First-principles data

Compound	Theory	Remark	Activation energy for adatom exchange with a surface atom [eV]
single Mo adatom on the Ta(110) surface alloy with 25 at.% Co in the outermost layer	r2SCAN+rVV10	not checked against measurements; the adatom is metastable, as it's lower once it enters or rearranges the surface; the slab's magnetism may be an artefact; the added element's arrangement is assumed	0.376